Task: estimate the HSE06 result for As$_{2}$Pd$_{8}$S (C2/m).
Answer: computed E$_{gap}$ 0.0 eV

Task: estimate the r²SCAN result for Sc3RhZn3Ge2 (P-62m).
Answer: computed E$_{gap}$ 0.0 eV

Task: estimate the HSE06 result for Br$_{6}$CsTiTl (P312).
Answer: computed E$_{gap}$ 2.4 eV

Experimentally, Cd0.75Hg0.25Te (alloy, F-43m) has an optical gap of 1.03 eV (film, electrodeposited, annealed at 300 C, optical absorption).
Q: What does GW (G₀W₀@r2SCAN) give for Cd$_{3}$HgTe$_{4}$ (P$\bar{4}$3m)?
A: The computed E$_{gap}$ is 1.2 eV.

Q: What does HSE06 give for Ag$_{3}$MnS$_{8}$Sc$_{3}$ (R$\bar{3}$m)?
A: The computed E$_{gap}$ is 0.7 eV.

Task: estimate the r2SCAN+rVV10 result for Ba$_{3}$SSr (Pm$\bar{3}$m).
Answer: computed E$_{gap}$ 0.0 eV

Task: estimate the HSE06 result for AgAsKRb (Ama2).
Answer: computed E$_{gap}$ 1.9 eV

Q: What does HSE06 give for CdCl$_{5}$MnRb (C2/c)?
A: The computed E$_{gap}$ is 4.5 eV.

Task: estimate the HSE06 result for C$_{20}$H$_{16}$Br$_{2}$CuN$_{8}$S$_{2}$ (P$\bar{1}$).
Answer: computed E$_{gap}$ 2.8 eV

Q: What does HSE06 give for YbCo2Si2 (I4/mmm)?
A: The computed E$_{gap}$ is 0.0 eV.

Task: estimate the HSE06 result for C$_{8}$H$_{9}$CuF$_{8}$N$_{4}$Sb (P4/nmm).
Answer: computed E$_{gap}$ 3.7 eV

Q: What does r²SCAN give for HfRhGa4 (Cmcm)?
A: The computed E$_{gap}$ is 0.0 eV.

Q: What does r2SCAN+rVV10 give for SrRuSb2 (P4/nmm)?
A: The computed E$_{gap}$ is 0.0 eV.

Task: estimate the HSE06 result for C$_{4}$Fe$_{3}$O$_{12}$Tl (C2).
Answer: computed E$_{gap}$ 0.9 eV

Q: What does r2SCAN+rVV10 give for C$_{6}$H$_{5}$O$_{3}$N (P2$_{1}$)?
A: The computed E$_{gap}$ is 2.9 eV.

Q: What does HSE06 give for Li4CoSnO6 (C2)?
A: The computed E$_{gap}$ is 3.2 eV.

Q: What does HSE06 give for BaP$_{10}$Si$_{7}$ (P1)?
A: The computed E$_{gap}$ is 1.4 eV.

Q: What does r²SCAN give for Ac$_{3}$Mn$_{2}$N$_{6}$Pu (C2/m)?
A: The computed E$_{gap}$ is 0.0 eV.

Task: estimate the HSE06 result for Au$_{2}$Cs$_{2}$P$_{2}$S$_{6}$ (C2/m).
Answer: computed E$_{gap}$ 2.7 eV

Task: estimate the HSE06 result for AuIrS2 (P2/c).
Answer: computed E$_{gap}$ 1.3 eV

Q: What does HSE06 give for Mo$_{3}$Se$_{4}$Te$_{2}$ (P3m1)?
A: The computed E$_{gap}$ is 0.9 eV.

Task: estimate the r2SCAN+U result for CoF$_{7}$Y (P2$_{1}$/c).
Answer: computed E$_{gap}$ 2.0 eV

Q: What does r2SCAN+rVV10 give for AgBr$_{6}$CsY (C2)?
A: The computed E$_{gap}$ is 0.5 eV.

Q: What does HSE06 give for TlPO4·H2O (P-1)?
A: The computed E$_{gap}$ is 3.6 eV.

Task: estimate the HSE06 result for AgBiSe$_{4}$Sn (Imma).
Answer: computed E$_{gap}$ 0.2 eV

Q: What does HSE06 give for Np$_{3}$PuRb$_{4}$Se$_{8}$ (R$\bar{3}$m)?
A: The computed E$_{gap}$ is 1.5 eV.

Q: What does HSE06 give for Cs$_{2}$O$_{2}$Se$_{2}$U (C2/m)?
A: The computed E$_{gap}$ is 2.3 eV.

Q: What does r²SCAN give for NaRb$_{3}$Si$_{4}$ (P2$_{1}$/c)?
A: The computed E$_{gap}$ is 1.4 eV.

Task: estimate the r²SCAN result for C$_{3}$Hf$_{6}$N$_{2}$O (C2/m).
Answer: computed E$_{gap}$ 0.0 eV

Q: What does HSE06 give for tin ditelluride (SnTe$_{2}$) (R$\bar{3}$m)?
A: The computed E$_{gap}$ is 0.0 eV.

Q: What does HSE06 give for Ag$_{2}$Rb$_{2}$Te$_{4}$Th (C2/m)?
A: The computed E$_{gap}$ is 1.2 eV.

Task: estimate the HSE06 result for CuInZrS3 (P21/m).
Answer: computed E$_{gap}$ 1.2 eV